Computed values

formula  symmetry  case  theory  magnetic moment of Cr (at the transition state) [μB]
TaSi₂  P6₂22  chromium diffusing by the vacancy mechanism, on the Ta sublattice, in a pair with one Ta vacancy  optB86b-vdW on r2SCAN geometries  0
W₂C  P3̄1m  migration of the chromium interstitial  PBEsol on r2SCAN geometries  0